DFT results

Formula; System; Theory; Remark; Result
bare Mo(110) surface; band of the symmetric Mo-N stretch of NH bonded to three Mo (one mode per cell) at the reacting site after the step NH2* → NH* + H* (earlier: NH2 is adsorbed alone), computational cell 1.1 nm² in area; PBEsol; "such values missed their lab check in r2SCAN+rVV10; the product may have lower forms"; ω_harm 566 1/cm
bare Rh(111) surface; band of the C-C stretch of CH3 bonded to C (2 modes per cell) at the reacting site after the step ZnEt2 → ZnEt* + Et*, computational cell 1.0 nm² in area; rev-vdW-DF2; "such values missed their lab check in r2SCAN+rVV10; the product may have lower forms"; harmonic vibrational frequency (intensity-weighted average) 988 1/cm
amorphous InGaZnO4 with 6.9 OH per nm²; band of the O-H stretch of weakly hydrogen-bonded OH bonded to Ga (one mode per cell) at the reacting site before the step O-H* + Si2Cl6 → O-Si(SiCl3)Cl2* + HCl (SiCl3 = trichlorosilyl), 1.2 nm² cell; PBEsol; "such values missed their lab check in r2SCAN+rVV10; one small patch, and a learned potential made the glass"; ω_harm 3478 1/cm
hydroxylated hexagonal La2O3(0001) with 10.0 × 10¹⁴ OH per cm²; band of the antisymmetric deformation of CH3 bonded to Si (6 modes per cell) at the reacting site after the step O-H* + SiMe3(NMe2) → O-SiMe3* + HNMe2, computational cell 1.2 nm² in area; rev-vdW-DF2; "such values missed their lab check in r2SCAN+rVV10; one of several forms of this termination; the product may have lower forms"; harmonic vibrational frequency (intensity-weighted average) 1404 1/cm
amorphous SiO2 with a surface OH density of 4.1 nm⁻²; "band of the Si-O stretch of O bonded to Hf and Si (mixed with the symmetric Hf-O stretch of O bonded to Hf and Si; the higher in wavenumber of 2 such; one mode per cell) at the reacting site after the step O-H* + O-HfBr3* → (O)2HfBr2* + HBr (earlier: HfBr4 binds at O-H and loses Br as HBr), computational cell 1.5 nm² in area"; rev-vdW-DF2; "such values missed their lab check in r2SCAN+rVV10; one small patch, and a learned potential made the glass; the product may have lower forms"; ω_harm 1039 1/cm
hydroxylated (-111)-oriented monoclinic HfO2 surface with 2.3 × 10¹⁴ terminal and 2.3 × 10¹⁴ bridging OH per cm²; "band of the bend of OH bonded to two Hf (mixed with the motion of the slab's own bonds; the 5th highest in wavenumber of 5 such; one mode per cell) at the reacting site before the step O-H* + RuCp2 → O-Ru(C5H5)* + CpH, computational cell 1.3 nm² in area"; PBEsol; such values missed their lab check in r2SCAN+rVV10; ω_harm 573 1/cm
bare InAs(110); "band of the rock of CH3 bonded to Si (mixed with the antisymmetric Si-C stretch of CH3 bonded to Si; the 2nd highest in wavenumber of 3 such; 2 modes per cell) at the reacting site after the step SiMe3(NMe2) → SiMe3* + NMe2*, 1.6 nm² cell"; r2SCAN+rVV10; the product may have lower forms; harmonic vibrational frequency (intensity-weighted average) 753 1/cm
H/Ge(111) at 1 ML coverage (one H atop each surface Ge); "band of the symmetric Hf-N stretch of N bonded to two C and Hf (mixed with the rock of CH3 bonded to N; symmetric N-C stretch of CH3 bonded to N; one mode per cell) at the reacting site after the step Ge-H* + Hf(NMe2)4 → Ge-Hf(NMe2)3* + HNMe2, computational cell 1.2 nm² in area"; rev-vdW-DF2; the product may have lower forms; ω_harm 525 1/cm
zincblende indium phosphide; (Mg_In + N_P) complex, charge -1, C3v symmetry, local vibrational mode: the 3rd highest of 4, in a phonon gap; RPBE at r2SCAN's lattice; its lab check passed, but had no case like this; ω_harm (64-site cell, 1 k-point) 221 1/cm
(0001) face of beta-Si3N4 carrying 6.0 NH2 sites and 6.0 NH sites per nm²; band of the antisymmetric N-H stretch of weakly hydrogen-bonded NH2 bonded to Hf and Si (one mode per cell) at the reacting site before the step N-HfCl2(NH2)* + NH3 → N-HfCl(NH2)2* + HCl (earlier: HfCl4 binds at N-H and loses Cl as HCl, then NH3 replaces the grafted group's Cl with NH2, releasing HCl), computational cell 1.5 nm² in area; PBEsol; such values missed their lab check in r2SCAN+rVV10; ω_harm 3486 1/cm
bare Ru(0001) surface; "band of the rock of CH3 bonded to Si (mixed with the rock of CH3 bonded to Ru and Si; the higher in wavenumber of 2 such; one mode per cell) at the reacting site before the step SiMe3* → SiMe2* + Me* (earlier: SiMe3(NMe2) dissociates at its bond to NMe2), computational cell 1.0 nm² in area"; rev-vdW-DF2; such values missed their lab check in r2SCAN+rVV10; ω_harm 801 1/cm
hydroxylated α-Al2O3(0001) slab bearing 15.3 bridging OH per square nanometer of surface; band of the symmetric Al-O stretch of OH bonded to two Al (one mode per cell) at the reacting site after the step O-H* + (O)2HfCl2* → (O)3HfCl* + HCl (earlier: HfCl4 binds at O-H and loses Cl as HCl, then the grafted group loses Cl as HCl to another O-H), computational cell 1.4 nm² in area; rev-vdW-DF2; "such values missed their lab check in r2SCAN+rVV10; the product may have lower forms; less sure, as it couples to atoms that were held"; ω_harm 633 1/cm